DFT results

Task: estimate the ωB97X-D3(BJ) result for the transition state of the gas-phase protolysis SiF3NH2 + NH3 → SiF2(NH2)2 + HF (singlet path).
Answer: forming H–F bond length 1.18 Å and Mayer bond order of the forming H-F bond 0.44

Q: What does ωB97X-D3(BJ) give for the prereaction complex for gas-phase formation of Ti(OH)3F and HF from Ti(OH)2F2 and H2O by protonolysis (singlet state)?
A: The d(H–F) for the bond formed by the reaction is 2.42 Å and the H-F MBO (bond formed on reaction) is 0.00.

Q: What does ωB97X-D3(BJ) give for the transition state of the gas-phase protolysis WO(NH2)3F + NH3 → WO(NH2)4 + HF (singlet path)?
A: The forming H–F bond length is 1.02 Å and the Mayer bond order of the forming H-F bond is 0.72.

Task: estimate the ωB97X-D3(BJ) result for the prereaction complex for gas-phase formation of Ir(OH)4F2 and HF from Ir(OH)3F3 and H2O by protonolysis (spin-3/2 state).
Answer: d(H–F) for the bond formed by the reaction 1.96 Å and H-F MBO (bond formed on reaction) 0.03

Q: What does ωB97X-D3(BJ) give for the transition state for the gas-phase protolysis reaction RhF6 + HCOOH → Rh(HCOO)F5 + HF (quartet path, step 2 of 3)?
A: The d(H–F) for the bond formed by the reaction is 1.68 Å and the H-F MBO (bond formed on reaction) is 0.09.

Q: What does ωB97X-D3(BJ) give for the prereaction complex for gas-phase formation of Si(OH)4 and HF from SiF(OH)3 and H2O by protonolysis (singlet state)?
A: The d(H–F) for the bond formed by the reaction is 3.90 Å and the H-F MBO (bond formed on reaction) is 0.00.

Q: What does ωB97X-D3(BJ) give for the product complex for the gas-phase silylation reaction MoOF4 + SiH2Cl2 → MoO(SiHCl2)F3 + HF (singlet state)?
A: The d(H–F) for the bond formed by the reaction is 0.95 Å and the H-F MBO (bond formed on reaction) is 0.87.

Task: estimate the ωB97X-D3(BJ) result for the gas-phase formation of Zr(SiHCl2)F3 and HF from ZrF4 and SiH2Cl2 by silylation.
Answer: d(H–F) of the new bond in the second product 0.93 Å and Mayer bond order of the new H-F bond in the second product 0.97

Task: estimate the ωB97X-D3(BJ) result for the prereaction complex for gas-phase formation of Hf(NH2)4 and HF from Hf(NH2)3F and NH3 by protonolysis (singlet state).
Answer: d(H–F) for the bond formed by the reaction 2.84 Å and H-F MBO (bond formed on reaction) 0.00